Crystal, Symmetry, experimental value, Method, Formation enthalpy [eV atom⁻¹]
Sc4MgB4ON2, R-3m, -, r2SCAN meta-GGA, -1.60
NbO-type tungsten mononitride, -, WN (phase not stated): formation enthalpy -24 kJ/mol, r2SCAN meta-GGA, -0.48